{"formula": "Ti2PbCN2", "sg": "P3m1", "case": "on the lattice of Ti2SnCN2", "xc": "DFT-PBEsol", "remark": "doubtful", "mean density of states in a window of roughly ±0.2 eV centred on E_F [states/eV per atom]": 0.126}